DFT results

Compound, System, Theory, Remark, Segregation energy from the film's middle (negative if favorable) [eV per Sr]
unsupported (-111) nanosheet comprising 6 cationic layers of m-ZrO2 (P21/c), "strontium doping in the second cation plane, 1 Sr in place of Zr plus 1 O vacancy per 44 Å², bare surfaces", r2SCAN+rVV10, this method missed its lab check, -0.333